Simulation summary

- Al₄GaYN₆ (Cm): DFT-PBEsol d_min(Ga–first shell) 1.922 Å, maximum first-shell bond length around gallium 2.007 Å
- Ga₃InO₆ (Cm): DFT-PBE d_min(Ga–first shell) 1.843 Å, maximum first-shell bond length around gallium 2.145 Å
- Ga₃InN₄ (Cm): DFT-PBE d_min(Ga–first shell) 1.940 Å, maximum first-shell bond length around gallium 2.042 Å
- GaAlSb2 (Pm): DFT-PBEsol d_min(Ga–first shell) 2.643 Å, maximum first-shell bond length around gallium 2.658 Å